Simulation summary

Crystal; Symmetry; Method; Plasmonic figure of merit −ε′/ε″ at 350 nm; R(350 nm) [%]; Visible light transmittance of a film 10 nm thick [%]; ΔR between polarizations at 350 nm [points]
InSb2Te; R-3m; r²SCAN; 0.09; 54; 29; 6